DFT results

Crystal, Symmetry, System, Functional, Remark, Result
ZnBaAsF, "P4/nmm, no. 129", -, GW (G₀W₀@PBE), -, calculated bandgap energy 0.90 eV
ordered In0.25Ga0.25Al0.5Sb0.5As0.5, "Cm, no. 8", -, GGA-PBEsol, without LO-TO splitting, ω_max(Γ) 333 cm⁻¹
NaCsSe, "P-6m2, no. 187", lattice fixed to that of CsNaS, HSE, -, mean nearest-neighbour distance 3.053 Å; mean Se-site bond distance (CN = 3) 2.715 Å
Ge3Si2C, "P3m1, no. 156", -0.5% (10-10) biaxial strain, SCAN, -, density of states within about 0.2 eV of the Fermi energy 0.066 states/eV per atom
RuO4, C2/c, at 6 GPa, MACE-MPA-0+D3(BJ) (machine-learned potential), -, atomic volume 13.4 Å^3/atom
GaCsRbF5, "Pmmm, no. 47", -, r²SCAN, -, electron band mass 0.56 m0
Nb4B2SnO, "P-6m2, no. 187", -, MACE-MPA-0 (machine-learned potential), without LO-TO splitting, ω_max(Γ) 452 cm⁻¹
Sr2MgAu, R3m, -, HSE, -, E_f -0.38 eV atom⁻¹
Sn8Rh3Co, "P422, no. 89", -, optB86b-vdW, -, density of states within about 0.4 eV of the Fermi energy 0.455 states/eV per atom
In3Zr4, "P6/mmm, no. 191", -, GGA-PBEsol, -, density of states within about 0.2 eV of the Fermi energy 0.408 states/eV per atom; Hill-averaged shear modulus G_H 75.34 GPa; Young's modulus (Voigt–Reuss–Hill average) 183.4 GPa; elastic stiffness coefficient c11 214.3 GPa; elastic stiffness coefficient c12 53.53 GPa; elastic stiffness coefficient c13 54.61 GPa
PdTaHfSb3, "I212121, no. 24", -, GGA-PBEsol, -, atomic volume 20.7 Å^3/atom
NiFe2W, "P4/mmm, no. 123", -, GGA-PBEsol, -, atomic volume 11.4 Å^3/atom
TaScO4, "C2/m, no. 12", -, GGA-PBEsol, -, ε(0) 17.4
Bi2SeSTe, Cm, -, rVV10, -, maximum zone-centre vibrational frequency of the computational cell 206.4 cm⁻¹; mixing energy relative to Bi2Se2Te and Bi2S2Te in the R-3m structure 0.055 meV atom⁻¹
BaGeAs2O8, "C2/m, no. 12", -, MACE-MPA-0 (machine-learned potential), -, atomic volume 14.9 Å^3/atom
Hf2TaNi, P4/mmm, -, GGA-PBEsol, -, E_f -0.17 eV atom⁻¹